Computed values

Task: estimate the RPBE//r2SCAN+rVV10 result for the reaction O-H* + O-ZnMe* → (O)2Zn* + CH4 (later ligand exchange; following O-H* + ZnMe2 → O-ZnMe* + CH4; the grafted Zn is bonded to one O and one OH of the surface) on hydroxylated wurtzite ZnO(0001) bearing 5.6 bridging OH groups per nm² (1.08 nm² cell) (remark: r2SCAN+rVV10 missed its lab check on barriers; may be largely strain; the polar slab has an unscreened field).
Answer: activation energy 1.66 eV and reverse activation energy relative to the adsorbed products 0.79 eV